DFT results

formula, space group, case, method, remark, result
Hf2PtAu, P21/m, -, r²SCAN, -, shortest distance between two atoms 2.741 Å
La2YIn3Te6(010), C2/m, d_slab = 6.7 Å, BEEF-vdW, -, theoretical smallest direct gap 0.599 eV
MgLaZn2In, I-4m2, "Ge substituting for In, 1 in 5", r²SCAN, -, substitution energy -0.02 eV
In3NP2, Cmc21, "(110) surface, 3.8 Å film", r²SCAN, -, ionization energy 5.70 eV
Au4GeSb3, Pm-3m, "neutral Ge-on-Au antisite (next to 6 Sb), 32-atom cell, from the pure elements", GGA-PBEsol, doubtful, formation energy 0.21 eV
Ti2WAl(110), Fm-3m, d_slab = 4.5 Å, HSE12, -, density of states within about 0.2 eV of the Fermi level 0.761 states/eV per atom
BaPd2Ge, P63/mmc, "neutral vacancy on the germanium sublattice (VGe), supercell of 32 atoms", GGA-PBEsol, -, density of states within about 0.4 eV of the Fermi level 0.555 states/eV per atom
L12 NbRu3, Pm-3m, "Au substituting for Ru, 1 in 24", GGA-PBEsol, -, substitution energy -0.22 eV
L12 FePd3, Pm-3m, "aluminum on the iron site (AlFe), 1-in-8 replacement", MS-PBEl, -, density of states within about 0.4 eV of the Fermi level 0.777 states/eV per atom; spin polarisation near the Fermi level -33.67 %; net spin moment of the cell 31.29 μB; largest spin moment on one atom 3.451 μB
MgCd3Hg4Te8, Pm, "neutral vacancy on the cadmium sublattice (VCd) (site 3 of 3), 32-site supercell, all Δμ = 0 relative to the elemental phases", mBEEF, doubtful: it includes the strain energy of another functional's geometry, formation energy 2.68 eV
Ga8Se3S5, P3m1, "neutral S-on-Se antisite (site 3 of 3), 48-atom cell, from the pure elements", r²SCAN+D3(BJ), -, formation energy -0.38 eV
MgPbSe2(11-20), R3m, d_slab = 10.0 Å, GGA-PBEsol, -, ionization energy 4.87 eV
Pd2AuZn(110), Fm-3m, d_slab = 11.0 Å, HSE03, -, work function 4.80 eV
Bi8Se5STe6, Pm, -, PET-MAD-S 1.6+D3(BJ) (machine-learned potential), -, volume 31.3 Å³/atom
Ba2Ag3Se2S2(100), I4/mmm, d_slab = 9.5 Å, HSE06, -, work function 5.19 eV
MgCd3Hg3Te7, Cm, -, r²SCAN, -, lattice constant a 8.032 Å; lattice constant b 4.637 Å; lattice constant c 26.55 Å
YHfP2(11-20), R-3m, d_slab = 7.6 Å, r²SCAN+SOC, -, theoretical band gap 0.00 eV
Pd2Ge, P31m, "In substituting for Pd (11-fold site), 1 in 18", GGA-PBEsol, -, substitution energy 0.92 eV
ScZr3Ru4, R-3m, "niobium on the scandium site (NbSc), 1-in-4 replacement", r²SCAN, -, substitution energy 0.79 eV
Pt9Pd2Zn, P4/mmm, "neutral vacancy on the platinum sublattice (VPt) (site 3 of 4), supercell of 48 atoms", GGA-PBEsol, -, density of states within about 0.4 eV of the Fermi level 1.190 states/eV per atom
Mo2IrCo, P4/mmm, "nickel on the cobalt site (NiCo), 1-in-8 replacement", BEEF-vdW, -, density of states within about 0.4 eV of the Fermi level 0.812 states/eV per atom
BaSrPtSi, R3m, "(11-20) surface, 10.7 Å film", r²SCAN, -, density of states within about 0.2 eV of the Fermi level 0.764 states/eV per atom
tungsten diphosphide, Cmc21, "cobalt on the tungsten site (CoW), 1-in-12 replacement", GGA-PBEsol, -, density of states within about 0.4 eV of the Fermi level 0.243 states/eV per atom
Au15AgIn4, P4/mmm, "Sn substituting for In (site 2 of 2), 1 in 8", r²SCAN, -, substitution energy 0.63 eV
SrMgZn2Ge2, P-3m1, -, HISS, -, density of states within about 0.4 eV of the Fermi level 0.116 states/eV per atom
beryllium selenide, -, 2D sheet, r²SCAN+D3(BJ), -, ionization energy 6.03 eV
CaIrFeGe2, I-4m2, -, GGA-PBEsol, -, density of states within about 0.4 eV of the Fermi level 0.692 states/eV per atom; spin polarisation near the Fermi level -38.27 %; largest spin moment on one atom 0.774 μB
rock-salt calcia, -, "germanium on the oxygen site (GeO), x_Ge = 12.5%", r²SCAN, -, lattice constant a 4.982 Å; mean distance from the doped site to its 6 nearest neighbours 2.650 Å; change in volume per atom 12.17 %
LaCoIrGe2(100), I-4m2, d_slab = 8.2 Å, HSE06, -, work function 4.12 eV
Ta3Mo, P4/nmm, "(101) surface, 9.4 Å film", r²SCAN+SOC, -, density of states within about 0.2 eV of the Fermi level 0.906 states/eV per atom
In2Al4N3P3, Cm, "selenium on the phosphorus site (SeP) (next to 2 Al and 2 In), x_Se = 16.7%", r²SCAN+D4, -, density of states within about 0.4 eV of the Fermi level 0.134 states/eV per atom
BaCaMgZn, F-43m, "neutral barium-on-calcium antisite defect (BaCa), supercell of 32 atoms", SOGGA, -, density of states within about 0.4 eV of the Fermi level 0.821 states/eV per atom